formula & theory & remark & result \\
\hline
CaGe/silicon (100) interface & DFT-r2SCAN & - & interface energy 0.21 J/m² \\
antimonene monolayer in contact with arsenic (0001) & r2SCAN+rVV10 with HSE06 band edges & this method failed a lab check: a barrier's change between two contacts, against spectra & electron barrier 0.72 eV; hole barrier 0.75 eV \\
VPt/Cd2SeTe (110) interface & DFT-r2SCAN & - & interface energy 1.18 J/m² \\
cesium auride (110)/Ba2ZnN2 (110) heterostructure & r2SCAN+rVV10 with HSE06 band edges & - & valence offset (film less substrate) -0.31 eV; conduction offset (film less substrate) -0.43 eV \\
Cd(0001) on YOF(0001) (rhombohedral oxyfluoride structure) & r2SCAN+rVV10 & - & spacing 2.98 Å \\
amorphous Sn0.6Sc0.4O1.8 on SiGe3 & dielectric-dependent PBE0 & a learned potential made the glass; this method failed its lab check & calculated insulator gap 3.973 eV \\
hexaindium heptasulfide (101)/aluminum phosphide (110) & r2SCAN+rVV10 & - & work of separation 0.83 J/m²; shortest distance across 2.29 Å; interface dipole -0.21 eV \\
gold gate on amorphous silica & DFT-r2SCAN & a learned potential made the glass & effective work function 4.896 eV; work function of the parted electrode 5.151 eV; unrelaxed work of separation 0.060 J/m² \\
dinickel silicide/InAlAs2 (001) interface & DFT-r2SCAN & - & interface energy 1.37 J/m² \\
In(101) on Si3N4(0001) (β-silicon nitride structure) & r2SCAN+rVV10 with HSE06 band edges & - & electron barrier 3.70 eV \\
ruthenium aluminide/zinc selenide (110) interface & r2SCAN with HSE06 band edges & this method failed a lab check: a barrier's change between two contacts on one III–V crystal; this method failed a lab check: a barrier's change between two nitrides or other such compounds on Si or Ge & electron barrier 1.19 eV; hole barrier 1.10 eV \\
ScIr/6H-SiC (000-1) interface & r2SCAN with HSE06 band edges & this method failed its lab check & electron barrier 1.62 eV; hole barrier 1.29 eV \\
HfSSe/cadmium iodide heterobilayer & r2SCAN+rVV10 with HSE06 band edges & this method failed a lab check: barrier for holes & hole barrier from the lower sheet into the upper -0.481 eV \\
Sr0.5Pb0.5ZrO3/LaScO3 on Sr0.5Pb0.5ZrO3(001) & a dielectric-dependent hybrid+SOC & this method failed a lab check: barrier for electrons & electron barrier from the first layer into the second 1.052 eV \\
P-4m2 InGaSb2(100) [zincblende (110)] on P212121 Rb2S5(001) & r2SCAN+rVV10 & - & work of separation 0.28 J/m²; shortest distance across 2.80 Å; interface dipole 1.31 eV \\
P63/mmc AgCoO2(10-10) on P63/mmc AgAlO2(10-10) & r2SCAN+rVV10 & - & work of separation 2.85 J/m²; shortest distance across 1.90 Å; interface dipole 0.05 eV \\